At the r2SCAN level, delafossite CuTaN2 in R-3m (remark: doubtful) shows an effective mass of electrons of 0.35 m_e.